DFT results

We ran AM05 on AlIn$_3$N$_3$Sb (R3m, #160) and found that its formation energy per atom is -0.13 eV per atom.

When NiAs-type IrSn (P63/mmc) is calculated with r2SCAN meta-GGA, the formation energy per atom is -0.27 eV per atom.

When BaITe (Immm, #71) is calculated with TPSS, the formation energy per atom is -1.64 eV per atom.

We ran HSE06 hybrid DFT on InPO4 (I-4) and found that its formation energy per atom is -2.12 eV per atom.